Simulation summary

crystal	system	functional	remark	result
amorphous oxide with a metal composition of In:Ga:Zn = 2:2:1	Ga atom (bonded to 4 O at 1.86 to 1.92 Å), melt-quench model no. 1, without defects	r²SCAN	such values missed their lab check; a learned potential made the glass; the sign means little, as η is near 1	gallium-71 quadrupolar coupling C_Q -14.3 MHz; η (EFG) 0.97
amorphous InGaZnO4 of low density (5.53 g/cm³)	Ga atom (bonded to 4 O at 1.84 to 1.86 Å), defect-free, quenched sample 6	HSE06 on r²SCAN geometries	such values missed their lab check; a learned potential made the glass	gallium-71 quadrupolar coupling C_Q -18.1 MHz
amorphous In-Ga-Zn oxide (In:Ga:Zn = 3:1:1)	Ga atom (bonded to 4 O; 3.83 Å from the defect) at an O vacancy (charge 0; the missing O was bonded to 2 In and 2 Zn; nearest metals In at 1.7 Å, Zn at 2.1 Å, In at 2.2 Å, Zn at 2.6 Å and Ga at 3.2 Å)	r²SCAN	such values missed their lab check; a learned potential made the glass; the sign means little, as η is near 1	gallium-71 quadrupolar coupling C_Q 21.9 MHz; η (EFG) 0.94
amorphous oxide with a metal composition of In:Ga:Zn = 1:2:1	Ga atom (with a share of the trapped electrons; neighbours O at 1.86, 1.90 and 1.91 Å; nearest metal In at 2.60 Å; 3.02 Å from the defect) at an O vacancy holding one H (charge -1; as H on metal; the missing O was bonded to 1 In, 1 Ga and 1 Zn; nearest metals Ga at 1.7 Å, In at 2.1 Å, Zn at 2.5 Å, Ga at 2.9 Å and Ga at 3.1 Å)	r²SCAN	such values missed their lab check; a learned potential made the glass; it may ionize in a larger cell; metals trap two of the electrons, and in HSE06 such forms are almost never as stable as charge +1; the sign means little, as η is near 1	gallium-71 quadrupolar coupling C_Q -14.5 MHz; η (EFG) 0.98
amorphous oxide with a metal composition of In:Ga:Zn = 5:1:3	Ga atom (bonded to 4 O at 1.83 to 1.88 Å), melt-quench model no. 3, without defects	LAK on r²SCAN geometries	such values missed their lab check; a learned potential made the glass	gallium-71 quadrupolar coupling C_Q 6.2 MHz
amorphous oxide with a metal composition of In:Ga:Zn = 1:1:4	Ga atom (bonded to 4 O; 3.48 Å from the defect) at an O vacancy (charge +2; the missing O was bonded to 1 In, 1 Ga and 2 Zn; nearest metals Zn at 1.7 Å, Zn at 2.1 Å, Ga at 2.3 Å, In at 2.7 Å and Zn at 3.1 Å)	LAK on r²SCAN geometries	such values missed their lab check; a learned potential made the glass	gallium-71 quadrupolar coupling C_Q -8.5 MHz
Ga2O3 in the amorphous phase	Ga atom (bonded to 5 O; 2.94 Å from the defect) at an O vacancy holding one H (charge -1; as H on metal; the missing O was bonded to 3 Ga; nearest metals Ga at 1.3 Å, Ga at 1.6 Å, Ga at 2.6 Å, Ga at 3.5 Å and Ga at 3.5 Å)	r²SCAN	such values missed their lab check; a learned potential made the glass; metals trap two of the electrons, and in HSE06 such forms are almost never as stable as charge +1	gallium-71 quadrupolar coupling C_Q -12.6 MHz; η (EFG) 0.78
amorphous oxide with a metal composition of In:Ga:Zn = 2:3:1	Ga atom (bonded to 4 O; 3.88 Å from the defect) at interstitial H (charge -1; as a hydroxyl; nearest metals Zn at 2.5 Å, Ga at 2.5 Å, Ga at 2.6 Å, Ga at 2.8 Å and Ga at 3.2 Å)	HSE06 on r²SCAN geometries	such values missed their lab check; a learned potential made the glass; metals trap two of the electrons, and in HSE06 such forms are almost never as stable as charge +1	gallium-71 quadrupolar coupling C_Q -18.3 MHz
a-In-Ga-O (cation ratio In:Ga = 2:1)	Ga atom (bonded to 4 O; 3.02 Å from the defect) at interstitial H (charge -1; as H on metal; nearest metals Ga at 1.8 Å, In at 1.8 Å, In at 2.9 Å, Ga at 3.0 Å and Ga at 3.3 Å)	LAK on r²SCAN geometries	such values missed their lab check; a learned potential made the glass; usually not the lowest form at this charge	gallium-71 quadrupolar coupling C_Q -10.8 MHz
amorphous oxide with a metal composition of In:Ga:Zn = 1:3:2	Ga atom (neighbours O at 1.79, 1.81, 1.87 and 2.11 Å; nearest metal Ga at 3.13 Å; 3.92 Å from the defect) at an O vacancy (charge +2; the missing O was bonded to 3 Ga; nearest metals Ga at 1.9 Å, Ga at 1.9 Å, Ga at 2.4 Å, Zn at 2.7 Å and Zn at 3.1 Å)	LAK on r²SCAN geometries	such values missed their lab check; a learned potential made the glass; the sign means little, as η is near 1	gallium-71 quadrupolar coupling C_Q 25.1 MHz; η (EFG) 0.97
amorphous In-Ga-Zn oxide (In:Ga:Zn = 3:1:2)	Ga atom (bonded to 4 O at 1.85 to 1.90 Å), defect-free, quenched sample 1	LAK on r²SCAN geometries	such values missed their lab check; a learned potential made the glass	gallium-71 quadrupolar coupling C_Q -16.1 MHz
a-Ga-Zn-O (cation ratio Ga:Zn = 2:1)	Ga atom (bonded to 4 O at 1.83 to 1.85 Å), melt-quench model no. 1, without defects	r²SCAN	such values missed their lab check; a learned potential made the glass	gallium-71 quadrupolar coupling C_Q -10.9 MHz; η (EFG) 0.38
a-In-Ga-O (cation ratio In:Ga = 1:1)	Ga atom (bonded to 4 O at 1.83 to 1.85 Å), melt-quench model no. 4, without defects	HSE06 on r²SCAN geometries	such values missed their lab check; a learned potential made the glass	gallium-71 quadrupolar coupling C_Q 13.1 MHz
amorphous oxide with a metal composition of In:Ga:Zn = 2:1:2	Ga atom (bonded to 4 O at 1.82 to 1.92 Å), melt-quench model no. 1, without defects	HSE06 on r²SCAN geometries	such values missed their lab check; a learned potential made the glass	gallium-71 quadrupolar coupling C_Q 17.3 MHz
a-In-Ga-O (cation ratio In:Ga = 3:1)	Ga atom (bonded to 4 O at 1.80 to 1.92 Å) (the lower in coupling of 2 such), melt-quench model no. 3, without defects	LAK on r²SCAN geometries	such values missed their lab check; a learned potential made the glass	gallium-71 quadrupolar coupling C_Q -24.8 MHz
amorphous oxide with a metal composition of In:Ga:Zn = 1:1:2	Ga atom (bonded to 5 O; 3.00 Å from the defect) at interstitial H (charge +1; as a hydroxyl; nearest metals Zn at 2.6 Å, In at 2.6 Å, In at 2.8 Å, Zn at 2.8 Å and Ga at 3.0 Å)	HSE06 on r²SCAN geometries	such values missed their lab check; a learned potential made the glass	gallium-71 quadrupolar coupling C_Q -11.0 MHz